DFT results

Stillinger-Weber (force field) predicts that Hg4SeTe2S (Pm) has a bulk modulus of 50 GPa.

PET-MAD-S 1.6 (machine-learned potential) predicts that Cs2MgZnF6 (#225) has a bulk modulus of 74 GPa.

Stillinger-Weber (force field) gives Cd2HgZn3Se3Te3 (#157) a bulk modulus of 56 GPa.

PBEsol gives TaW3Mo (#42) a bulk modulus of 289 GPa.

SevenNet-l3i5 (machine-learned potential) predicts that Al4Ga8C3 (#5) has a bulk modulus of 54 GPa.

MACE-MPA-0 (machine-learned potential) gives TiIrO4 (Cmmm) a bulk modulus of 207 GPa.

PET-OMAD-S (machine-learned potential) predicts that IrSbS (#31) has a bulk modulus of 138 GPa.

PBE gives Ge5C3 (#215) a bulk modulus of 124 GPa.

PBE+D3(BJ) predicts that Sb2STe2 (R3m) has a bulk modulus of 42 GPa.

PBE gives SnSi2Ge3 (#36) a bulk modulus of 63 GPa.

PET-OMat-S (machine-learned potential) predicts that In3PAs2 (#44) has a bulk modulus of 51 GPa.

MACE-MPA-0 (machine-learned potential) predicts that In3Ga3As2P4 (#8) has a bulk modulus of 65 GPa.

PET-OMat-S (machine-learned potential) predicts that Ag5CuSn2 (#25) has a bulk modulus of 74 GPa.

PBE predicts that Sn2SiGeO8 (#71) has a bulk modulus of 190 GPa.

Experiment gives AgBr (Fm-3m) a bulk modulus of 40.6 GPa. LDA gives AgBr (F-43m) a bulk modulus of 45 GPa.

PET-OMat-S (machine-learned potential) gives Sn5Si3 (#215) a bulk modulus of 46 GPa.